Q: What does r2SCAN+rVV10 give for sulvanite-type copper vanadium telluride?
A: The calculated energy band gap is 0.73 eV.

Q: What does DD-r2SCANH with spin-orbit coupling give for RbMoO2(AsO4) (Fddd)?
A: The calculated energy band gap is 5.89 eV.

Task: estimate the DFT (r2SCAN) result for NiThN2 (P-42_1m).
Answer: calculated energy band gap 0.00 eV

Q: What does DFT (r2SCAN) give for Ru2Ir2B3 (R3m)?
A: The calculated energy band gap is 0.00 eV.

As measured, ZnS (P63mc) has a band gap of 3.91 eV (2H, 2 K, gap at Gamma).
Q: What does hybrid DFT (HSE06) give for wurtzite ZnS (P63mc)?
A: The calculated energy band gap is 3.44 eV.

Task: estimate the hybrid DFT (HSE06) result for TlScO2 (Pmmn).
Answer: calculated energy band gap 0.96 eV

Q: What does GW (G₀W₀@r2SCAN) give for Nb3Os2CuSn3 (Cc) (start: r²SCAN)?
A: The calculated energy band gap is 0.79 eV.

Q: What does DD-r2SCANH with spin-orbit coupling give for InAlS3 (Cc)?
A: The calculated energy band gap is 4.03 eV.